Calculated properties

## PbHgF₆ (P4/mmm), on the lattice of HgGeF6
LDA results
density of states within about 0.2 eV of the Fermi level: 0.103 states/eV per atom

## ZnSn₂CuO₄ (P4mm), at 2 GPa
MS2 results
density of states within about 0.2 eV of the Fermi level: 0.203 states/eV per atom

## AlCuNi₂ (P3m1), on the lattice of Ni2CuSn
GGA-PBE results
density of states within about 0.4 eV of the Fermi level: 0.725 states/eV per atom

## HgSnSeTe (Pmn2₁)
rev-vdW-DF2 results
formation energy: -0.18 eV/atom